DFT (PBE) predicts that Zr₂TaNb₂N₅ (R3m) (-1.5% isotropic strain within the (0001) plane) has a DOS within ~0.2 eV of E_F of 0.414 states/eV per atom. SCAN gives Li₂RhAl (F-43m) (+3.6% [110] uniaxial strain) a DOS within ~0.2 eV of E_F of 0.318 states/eV per atom and a Fermi-surface average of v_F of 7.942 10⁵ m/s.